DFT results

Formula & Symmetry & Case & Functional & Remark & Result \\
\hline
Pb$_{3}$O$_{4}$ (red lead) & Pbam & (100)-oriented surface, 17.0 Å film & DFT-r2SCAN & - & CBM depth below vacuum 4.71 eV \\
Al$_{2}$AsGaSb$_{2}$ & I$\bar{4}$m2 & (100)-oriented surface, 10.6 Å film & PBEsol+D3(BJ) & - & CBM depth below vacuum 4.32 eV \\
Dy1 Rh2 Si2 & I4/mmm, no. 139 & (100) surface plane, 4.0 Å film & DFT-PBEsol & - & electron work function 4.30 eV \\
Al$_{3}$Co$_{3}$Si$_{4}$ & Im$\bar{3}$m & substitutional Sn on the Al site ($\mathrm{Sn_{Al}}$), 1 in 12 & DFT-r2SCAN & - & unit-cell parameter a 8.075 Å; mean dopant–neighbour distance over the 4 closest atoms 2.467 Å; relative change in volume per atom 1.428 % \\
Cs3MnH5 & I4/mcm & Rb substituting for Cs (8-fold site), 1 in 12 & DFT-HSE06 & - & calculated largest spacing between adjacent energy levels near the Fermi level 3.315 eV; calculated HOMO-LUMO energy gap ΔE$_{HL}$ 3.315 eV; total spin moment per cell 20 μ_B; maximum spin magnetic moment on a single atom 3.848 μ_B \\
GeNi$_{5}$S$_{2}$ & I4/mmm & - & rVV10 & - & V/N 14.1 A^3/atom \\
BiCl$_{6}$Cu$_{2}$Tl & R$\bar{3}$ & substitutional Sb on the Bi site ($\mathrm{Sb_{Bi}}$), 1 in 4 & DFT-r2SCAN & - & ΔE$_{sub}$ 0.72 eV \\
Mg$_{3}$Rh$_{2}$Y$_{3}$Zn & P$\bar{6}$2m & (10$\bar{1}$0)-oriented surface, 6.4 Å film & SOGGA & doubtful & electronic density of states near the Fermi level (within about 0.2 eV) 0.756 states/eV per atom \\